Simulation summary

crystal & symmetry & theory & remark & formation energy referenced to the Fm$\bar{3}$m phases of SrTe and PbTe [meV atom⁻¹] \\
\hline
SrPbTe2 & P4/mmm & GGA-PBEsol & doubtful: the cell and its end members may not have kept one structure & 16.18 \\